Q: What does r2SCAN with spin-orbit coupling give for CaPbMgSnTe4 (Pmmm, no. 47)?
A: The energy gap at the r²SCAN level with spin–orbit interaction is 0.00 eV.

Task: estimate the r2SCAN with spin-orbit coupling result for AgGa4GeSb3 (P-43m, no. 215).
Answer: energy gap at the r²SCAN level with spin–orbit interaction 0.00 eV

Task: estimate the r2SCAN with spin-orbit coupling result for Tl4Bi3Sb (P-43m, no. 215).
Answer: energy gap at the r²SCAN level with spin–orbit interaction 0.00 eV

Q: What does r2SCAN with spin-orbit coupling give for Li3In3Sn5 (R3m)?
A: The energy gap at the r²SCAN level with spin–orbit interaction is 0.00 eV.

Task: estimate the r2SCAN with spin-orbit coupling result for ferrous sulfide (FeS) (P4/nmm, no. 129).
Answer: energy gap at the r²SCAN level with spin–orbit interaction 0.00 eV

Task: estimate the r2SCAN with spin-orbit coupling result for Bi2GeSe4 (R-3m, no. 166).
Answer: energy gap at the r²SCAN level with spin–orbit interaction 0.16 eV